We ran DFT-PBEsol on Ir ad-cluster of 4 atoms on Ag(111) (not reacted with the substrate) (remark: the same calculation in r2SCAN+rVV10 missed its lab check) and found that its energy of the heaped or upright form less the flat-lying form is 1.34 eV.
When Pd_4 cluster on the clean AlN(10-10) surface (not reacted with the substrate) is calculated with HSE06+D3(BJ)//r2SCAN+rVV10 (remark: the same calculation in r2SCAN+rVV10 missed its lab check), the energy of the heaped or upright form less the flat-lying form is 0.37 eV.
When a 6-atom Ti cluster on monolayer WSe2 (unreacted with the surface) is calculated with DFT-PBEsol (remark: the same calculation in r2SCAN+rVV10 missed its lab check; rests on an intact structure that is metastable against reacting with the surface; the flat form isn't level), the energy of the heaped or upright form less the flat-lying form is -1.05 eV.
When titanium cluster (n = 2) on a graphene support (not reacted with the substrate) is calculated with DFT-PBEsol (remark: the same calculation in r2SCAN+rVV10 missed its lab check), the energy of the heaped or upright form less the flat-lying form is 1.77 eV.
When a 5-atom Ta cluster on Mo(110) (unreacted with the surface) is calculated with DFT-PBEsol (remark: the same calculation in r2SCAN+rVV10 missed its lab check), the energy of the heaped or upright form less the flat-lying form is 1.50 eV.
We ran DFT-PBEsol on a 2-atom Rh cluster on the bare α-MoO3(010) surface (not reacted with the substrate) (remark: the same calculation in r2SCAN+rVV10 missed its lab check; an atom lies within the surface) and found that its energy of the heaped or upright form less the flat-lying form is 0.12 eV.
When Re ad-cluster of 5 atoms on W(110) (not reacted with the substrate) is calculated with RPBE (remark: the same calculation in r2SCAN+rVV10 missed its lab check), the energy of the heaped or upright form less the flat-lying form is 1.07 eV.
We ran rev-vdW-DF2 on a 5-atom Ni cluster on bare GaN(10-10) (unreacted with the surface) (remark: the same calculation in r2SCAN+rVV10 missed its lab check) and found that its energy of the heaped or upright form less the flat-lying form is 0.17 eV.
We ran rev-vdW-DF2 on Ru_5 on one layer of hexagonal BN (h-BN) (not reacted with the substrate) (remark: the same calculation in r2SCAN+rVV10 missed its lab check) and found that its energy of the heaped or upright form less the flat-lying form is -2.21 eV.
We ran DFT-PBEsol on a 6-atom Au cluster on bare TiN(111), ending in Ti (unreacted with the surface) (remark: the same calculation in r2SCAN+rVV10 missed its lab check; a larger cell may hold a lower, longer shape; the slab's magnetism may be an artefact) and found that its energy of the heaped or upright form less the flat-lying form is 1.32 eV.
We ran DFT-PBEsol on a 3-atom Pt cluster on monolayer MoS2 (unreacted with the surface) (remark: the same calculation in r2SCAN+rVV10 missed its lab check) and found that its energy of the heaped or upright form less the flat-lying form is 0.11 eV.
We ran RPBE on a 3-atom Co cluster on Ru(0001), with a quarter layer of O in hcp hollows (2×2) (unreacted with the surface) (remark: the same calculation in r2SCAN+rVV10 missed its lab check) and found that its energy of the heaped or upright form less the flat-lying form is 1.47 eV.